Calculated properties

At the MACE-MPA-0+D3(BJ) (machine-learned potential) level, tetrachlorosilane (SiCl4) [I-43m] (pressurized to 0.5 GPa) shows a mean atomic volume of 32.7 Å^3/atom.
At the DFT (PBEsol) level, Ca2 O8 Zr3 [C2/m] shows a mean atomic volume of 14.1 Å^3/atom.